DFT results

Compound	Symmetry	Case	observed	Theory	Remark	Result
monoclinic Cu4S3Se3Zr2	Cm, #8	-4.5% (001) biaxial strain, out-of-plane dimension fixed	-	GGA-PBEsol	without LO-TO splitting	highest-frequency Γ mode without LO–TO splitting 367 cm^-1
rhombohedral Mg2Te7Zn5	R3m, #160	-	-	r²SCAN	without LO-TO splitting	highest-frequency Γ mode without LO–TO splitting 294 cm^-1
tetragonal Ca4GeP	P4/mmm, #123	-	-	DFT-LDA	-	electronic DOS in a window of about ±0.2 eV centered on the Fermi energy 0.433 states/eV per atom
hexagonal Al6FeGa2	P-62m, #189	-	-	HSE	without LO-TO splitting	highest-frequency Γ mode without LO–TO splitting 321 cm^-1
orthorhombic AgAl6In2Zn	Amm2, #38	-	-	BLYP	doubtful: it includes the strain energy of another functional's geometry	formation enthalpy 0.02 eV atom⁻¹
orthorhombic Br4FrK3	Cmmm, #65	at the lattice parameters of FrRb3Br4	-	WC	-	calculated direct gap Eg,dir 3.885 eV
cubic InIr7	Fm-3m, #225	-	-	DFT-LDA	-	formation enthalpy 0.04 eV atom⁻¹
CuAu-type NiPt	-	-	Pt0.5Ni0.5 (alloy, Fm-3m): formation enthalpy = -0.09601 eV/atom (298 K, solid solution, from solid Pt and Ni)	TM	-	formation enthalpy -0.10 eV atom⁻¹
orthorhombic Pt5Zn	Cmmm, #65	-	-	MACE-MPA-0 (machine-learned potential)	without LO-TO splitting	highest-frequency Γ mode without LO–TO splitting 172 cm^-1
cubic magnesium orthogermanate	Fd-3m, #227	-	Mg2GeO4 (spinel, Fd-3m): optical gap = 5.1 eV (film, spectroscopic ellipsometry)	MN15	-	calculated band gap 7.44 eV
orthorhombic HfN4Ti2Zr	Pmm2, #25	-	-	GGA-PBEsol	-	incompressibility 276 GPa
monoclinic IrRh2S6Te3	C2/m, #12	-	-	r²SCAN	-	incompressibility 97 GPa
Sr2CuO3	Immm	-	-	SevenNet-0 (machine-learned potential)	-	minimum optical phonon frequency ω_min at the Γ point (imaginary modes negative) 110.7 cm^-1
cubic BaNbO3	-	-	-	GGA-PBEsol	-	ν_VRH 0.278; longitudinal sound velocity vl (polycrystalline) 6.813 km/s; polycrystalline transverse sound velocity 3.781 km/s; Debye temperature from elastic constants 526.7 K
tetragonal CrCu5	P4/mmm, #123	-	-	AM05	not the ground state; doubtful: it includes the strain energy of another functional's geometry	formation enthalpy 0.12 eV atom⁻¹
triclinic InPS3Se	P1, #1	-	-	GGA-PBEsol	doubtful	CBM effective mass 0.30 m_e